First-principles data

1. V2W2O11 in R-3m: rVV10 electron band mass 0.65 m₀
2. ordered Zn2Ta0.5Nb0.5N3 in Cm: GAM electron band mass 0.76 m₀